crystal	symmetry	functional	result
Sb$_2$Se	#11	r²SCAN+rVV10	states at the Fermi level 0.041 per eV per atom
Sc2ZrZn	P4mm	DFT (r2SCAN)	volume 21.6 Å³ per atom